formula	symmetry	theory	formation enthalpy [eV per atom]
Sn3AlSb3	P-3m1	r2SCAN+rVV10	0.0
FeNiHTeO6	Pc	r2SCAN+U	-1.3